Simulation summary

Formula  System  Theory  Remark  IR intensity per cell from the dynamic dipole normal to the surface [km/mol]
α-cristobalite SiO2(101) with 4.9 single silanols per nm²  band of the bend of NH bonded to Mo and N (mixed with the rock of NH2 bonded to N; the higher in wavenumber of 2 such; one mode per cell) at the reacting site after the step O-MoCl4* + N2H4 → O-MoCl3(NHNH2)* + HCl (earlier: MoCl5 binds at O-H and loses Cl as HCl), 1.6 nm² cell  PBEsol  not checked against measurements; the product may have lower forms  0.0